Calculated properties

| formula | case | theory | remark | infrared band strength per cell for out-of-plane polarisation [km/mol] |
|---|---|---|---|---|
| (101) surface of α-cristobalite SiO₂ with 4.9 Q³ silanols/nm² | band of the antisymmetric Hf-O stretch of O bonded to C and Hf (one mode per cell) at the reacting site after the step O-H* + Hf(OEt)4 → O-Hf(OEt)3* + EtOH, cell covering 1.6 square nanometres | DFT (PBEsol) | not checked against measurements; the product may have lower forms | 0.4 |
| (111) surface of silicon covered by hydrogen atoms | band of the Ge-H stretch of GeH bonded to three Si (2 modes per cell) at the reacting site before the step H* + H* → H2(g) (at two neighbouring top atoms (Ge-H and Ge-H)), cell covering 1.2 square nanometres | rev-vdW-DF2 | not checked against measurements | 46 |